| formula | symmetry | method | remark | energy of mixing ΔE_mix (reference states: TiO2 and GeO2, both in space group P3221) [meV per atom] |
|---|---|---|---|---|
| Ti2GeO6 | C2 | SCAN | doubtful: it includes the strain energy of another functional's geometry | -0.424 |